r²SCAN gives a neutral Al antisite on the As site (Al_As) in ordered Ga₀.₂₅Al₀.₇₅As₀.₅Sb₀.₅ (#115) (32-atom supercell, elemental reference states) a formation energy of 3.59 eV. r2SCAN+D3(BJ) gives a neutral S vacancy (V_S) in CuKS (#194) (24-atom supercell, elemental reference states) a formation energy of 4.05 eV. SevenNet-0 (machine-learned potential) predicts that a neutral Sc vacancy in LaScAl2 (Fm-3m) (32-atom cell, from the pure elements) has a formation energy of 2.08 eV. HSE06 predicts that a neutral Ti vacancy (site 2 of 3) in Ti5Se8 (C2/m) (26-atom cell, Se-rich) (remark: doubtful: it includes the strain energy of another functional's geometry) has a formation energy of -0.28 eV. r²SCAN gives a neutral Ag vacancy (site 3 of 3) in Ca4MgAg3 (P4/mmm) (32-atom cell, from the pure elements) a formation energy of 0.66 eV. WC gives a neutral Ga vacancy (V_Ga) (next to 3 N) in Ga₃N₂As (#186) (48-atom supercell, elemental reference states) (remark: doubtful: it includes the strain energy of another functional's geometry) a formation energy of 1.20 eV. HSE06 predicts that a neutral H interstitial (Hᵢ) in SnSb₃ (#25) (supercell size: 32 atoms, chemical potential limit: Sn-rich) (remark: doubtful: it includes the strain energy of another functional's geometry) has a formation energy of 0.71 eV. r²SCAN predicts that a neutral Ni vacancy (V_Ni) (next to 2 Au, 3 Bi, 3 In and 6 Ni) in BiInAuNi₃ (#156) (36-atom supercell, elemental reference states) has a formation energy of -0.63 eV. r2SCAN+rVV10 gives a neutral H interstitial (Hᵢ) in TaFeSr₂O₆ (#225) (30-atom supercell, elemental reference states) (remark: not the ground state) a formation energy of 3.27 eV. MACE-MPA-0 (machine-learned potential) predicts that a neutral Sb vacancy (V_Sb) (site 2 of 3) in In₇As₂Sb₅ (#12) (42-atom supercell, elemental reference states) has a formation energy of 0.12 eV. MACE-MPA-0 (machine-learned potential) gives a neutral Si vacancy (V_Si) (site 1 of 3) in ordered Ge₁.₅Si₁.₅C (#25) (32-atom supercell, elemental reference states) (remark: doubtful: it relaxed to a cell whose proportions differ from the given one's by over 8%) a formation energy of 0.13 eV. optB88-vdW gives a neutral Al antisite on the Ti site (Al_Ti) in Al₂Ru₃Ti (#123) (24-atom supercell, elemental reference states) (remark: doubtful: it includes the strain energy of another functional's geometry) a formation energy of 0.21 eV.